Calculated properties

Compound & Symmetry & System & Method & Remark & Result \\
\hline
Cs$_2$RbFeF$_6$ & Fm-3m, No. 225 & - & HISS & doubtful & calculated width of the largest electronic gap close to E$_F$ 6.481 eV \\
AuBiTe & - & (001) film, about 10 Å thick (on the ordered crystal's own axes), with As for the outermost Bi & r2SCAN & - & calculated bandgap energy 0.00 eV \\